According to GGA-PBEsol, Sc4AuAg3 in P4/mmm has a volume of 19.2 Å³/atom. As measured, ZrO2 (monoclinic, P21/c) has a highest zone-centre phonon of 757 cm⁻¹ (highest Raman-active mode, Raman spectroscopy). According to r²SCAN, antipolar orthorhombic zirconium oxide (remark: without LO-TO splitting) has a highest zone-center phonon of 786 cm-1. At the revM06 level, Sr3SSe2 in Immm shows a theoretical smallest direct gap of 5.104 eV. At the GGA-PBEsol level, ordered TaW0.5Mo0.5 in P4/mmm shows a density of states within about 0.4 eV of the Fermi level of 0.732 states/eV per atom. According to GGA-PBEsol, PtIr2Cu3 in P-6m2 (cell parameters taken from PtNi2Cu3) (remark: without LO-TO splitting) has a highest zone-center phonon of 310 cm-1. At the r²SCAN level, Pb4S3Te in Amm2 shows a lattice constant a of 4.319 Å, a lattice constant b of 12.25 Å, a lattice constant c of 8.759 Å, a density of 7.544 g/cm³ and a mean distance to the nearest neighbour of 2.942 Å. According to HSE06+D3(BJ), TiMo3S5Te3 in P3m1 has a volume of 19.1 Å³/atom. Experimentally, unstrained ZnO (phase not stated) has a band gap of 3.2 eV (near room temperature). At the r2SCAN50 level, rock-salt zinc(II) oxide (ε_[001] = -0.5%, uniaxial) shows a theoretical band gap of 6.64 eV.